Computed values

Calculations on Gd2Ge2O7 [P1] with r²SCAN (remark: the magnetic order is undecided) yield a net magnetization of 0.00 Bohr magnetons per atom.
Calculations on K6Na2MnMo6O24·12H2O [R-3m] with r2SCAN+U+rVV10 (remark: the magnetic order is undecided) yield a net magnetization of 0.04 Bohr magnetons per atom.
Calculations on Sc<sub>2</sub>Fe<sub>3</sub>Ir [R-3m] with r²SCAN yield a net magnetization of 1.10 Bohr magnetons per atom.
Calculations on Ba3Sc2O7 [I4/mmm] with r²SCAN (remark: the magnetic order is undecided) yield a net magnetization of 0.17 Bohr magnetons per atom.
With r²SCAN, we obtain for SrIr<sub>2</sub>In<sub>5</sub> [Immm] a net magnetization of 0.00 Bohr magnetons per atom.
With r2SCAN+rVV10, we obtain for La<sub>2</sub>Si<sub>3</sub>O<sub>9</sub> [P6<sub>3</sub>/m] a net magnetization of 0.00 Bohr magnetons per atom.
With r2SCAN+rVV10, we obtain for NaGeSbO<sub>5</sub> [C2/c] a net magnetization of 0.00 Bohr magnetons per atom.
Calculations on Mn5Al [P-3m1] with r²SCAN yield a net magnetization of 0.60 Bohr magnetons per atom.
Calculations on SiI<sub>2</sub>Cl [C2/m] with r²SCAN yield a net magnetization of 0.00 Bohr magnetons per atom.
Calculations on Li<sub>3</sub>Rh<sub>2</sub>Sn<sub>3</sub> [R3m] with r²SCAN yield a net magnetization of 0.00 Bohr magnetons per atom.
With r2SCAN+U, we obtain for AgNi<sub>3</sub>O<sub>2</sub>F<sub>6</sub> [P-3m1] a net magnetization of 0.25 Bohr magnetons per atom.
Calculations on Fe5Ni2 [I4/mmm] with r²SCAN yield a net magnetization of 2.18 Bohr magnetons per atom.
With r²SCAN, we obtain for TiPt<sub>8</sub> [I4/mmm] a net magnetization of 0.00 Bohr magnetons per atom.
Calculations on GaAlTeS<sub>2</sub> [Cmc2<sub>1</sub>] with HSE06+D3 yield a net magnetization of 0.00 Bohr magnetons per atom.
With r2SCAN+rVV10, we obtain for BaSi<sub>6</sub>N<sub>8</sub> [Imm2] a net magnetization of 0.00 Bohr magnetons per atom.
With r²SCAN, we obtain for Ca3TeO6 [R-3] a net magnetization of 0.00 Bohr magnetons per atom.
Calculations on NaCl-type manganese mononitride with r²SCAN yield a net magnetization of 0.00 Bohr magnetons per atom.
Calculations on InO(OH) (indium oxyhydroxide) [Pmn2<sub>1</sub>] with r²SCAN yield a net magnetization of 0.00 Bohr magnetons per atom.
Calculations on K4Pb3O8 [R-3m] with r²SCAN yield a net magnetization of 0.00 Bohr magnetons per atom.
Calculations on LiCaMgSiN<sub>3</sub> [C2/m] with r²SCAN yield a net magnetization of 0.00 Bohr magnetons per atom.
Calculations on NaSi<sub>2</sub>N<sub>3</sub> [Cmc2<sub>1</sub>] with r2SCAN+rVV10 yield a net magnetization of 0.00 Bohr magnetons per atom.
With r²SCAN, we obtain for MgNb<sub>2</sub>B<sub>6</sub> [P6/mmm] a net magnetization of 0.00 Bohr magnetons per atom.
With r²SCAN, we obtain for MgZr3Fe8 [R3m] a net magnetization of 1.20 Bohr magnetons per atom.
Calculations on Mn3B [Pnma] with r²SCAN yield a net magnetization of 0.00 Bohr magnetons per atom.
With r2SCAN0, we obtain for Sr<sub>5</sub>Sb<sub>2</sub>O<sub>2</sub> [Ima2] a net magnetization of 0.00 Bohr magnetons per atom.
Calculations on cubic perovskite SrNbO<sub>3</sub> with r²SCAN yield a net magnetization of 0.00 Bohr magnetons per atom.
With r²SCAN, we obtain for HfSiS [P4/nmm] a net magnetization of 0.00 Bohr magnetons per atom.
Calculations on Fe8Co2Ge [C2/m] with r²SCAN yield a net magnetization of 2.27 Bohr magnetons per atom.
When Th2Fe7 (Ce2Ni7 type, P63/mmc) is measured, the saturation moment per atom is 1.07 μB (0 K). With r²SCAN, we obtain for rhombohedral Th<sub>2</sub>Fe<sub>7</sub> a net magnetization of 1.73 Bohr magnetons per atom.
Calculations on Bi2(SeO4)(TeO3)2 [C2/c] with r²SCAN yield a net magnetization of 0.00 Bohr magnetons per atom.
With r²SCAN, we obtain for Ni<sub>5</sub>Zn<sub>3</sub> [Cmmm] a net magnetization of 0.14 Bohr magnetons per atom.
With HSE06, we obtain for diamond cubic silicon a net magnetization of 0.00 Bohr magnetons per atom.